benzotriazole adsorbed on bare Mo(110), coverage 0.89 per nm², intact
functional: r²SCAN+rVV10
shortest bond from adsorbate C to surface Mo: 2.19 Å
shortest bond from adsorbate N to surface Mo: 2.18 Å
largest change in N-N bond length on adsorption: 0.151 Å
largest change in C-C bond length on adsorption: 0.080 Å
largest change in C-N bond length on adsorption: 0.077 Å